Computed values

formula, space group, case, method, remark, surface energy σ [J/m2]
Ta2PtPd4, C2/m, "(100) surface, 4.4 Å film", LDA, doubtful: it includes the strain energy of another functional's geometry, 2.7
Nb4GaC2P(11-20), P-6m2, film thickness 8.0 Å, PET-OMAD-S (machine-learned potential), -, 2.5
IrCoPtAl(110), P4mm, film thickness 7.8 Å, LDA, doubtful: it includes the strain energy of another functional's geometry, 2.8
Mg2NiSi(11-20), P6_3/mmc, film thickness 8.2 Å, LDA, doubtful: it includes the strain energy of another functional's geometry, 1.2